DFT results

HZO (space group Pc), Ta–O defect pair (Ta_Hf–O_i), polar orthorhombic phase, Hf and Zr in alternate (001) planes, charge -2, spin 1/2, about C1 symmetry, nucleus: O with 2 Zr at 2.01 to 2.17 Å and 1 Ta at 2.10 Å, 2.1 Å from the atom with the most spin by DD-PBE0 on HSE06 geometries -> ¹⁷O A_iso 1.13 MHz, anisotropic ¹⁷O hyperfine coupling constant b (A∥ = a + 2b) -4.52 MHz, ¹⁷O quadrupolar coupling constant CQ 2.48 MHz, net unpaired spin inside the atomic Voronoi polyhedron 0.043 electrons
monoclinic hafnia (space group P21/c), F–In defect pair (F_O–In_Hf), charge +1, spin 1/2, on the O site with 3 Hf at a mean 2.08 Å, about C1 symmetry, nucleus: O with 3 Hf at 2.04 to 2.19 Å, 2.77 Å from the atom with the most spin by r2SCAN on HSE06 geometries (remark: in a test radical the isotropic part was over 25% off the all-electron value) -> ¹⁷O A_iso -11.2 MHz, anisotropic ¹⁷O hyperfine coupling constant b (A∥ = a + 2b) -10.9 MHz
m-zirconium dioxide, Mg–Y defect pair (Mg_Zr–Y_Zr), charge 0, spin 1/2, about C1 symmetry, nucleus: O with 3 Zr at 2.07 to 2.14 Å, 2.6 Å from the atom with the most spin by r2SCAN on HSE06 geometries (remark: in a test radical the isotropic part was over 25% off the all-electron value) -> ¹⁷O A_iso -9.63 MHz, anisotropic ¹⁷O hyperfine coupling constant b (A∥ = a + 2b) -8.71 MHz
alpha-aluminum oxide (space group R-3c), Y–Zn defect pair (Y_Al–Zn_Al), charge +2, spin 3/2, about C1 symmetry, nucleus: O with 2 Al at 1.89 to 1.90 Å, 1 Zn at 2.05 Å and 1 Y at 2.12 Å, 2.61 Å from the atom with the most spin by DD-PBE0 on HSE06 geometries (remark: the ground state is unsure) -> ¹⁷O A_iso -19.0 MHz, anisotropic ¹⁷O hyperfine coupling constant b (A∥ = a + 2b) -10.4 MHz, net unpaired spin inside the atomic Voronoi polyhedron 0.200 electrons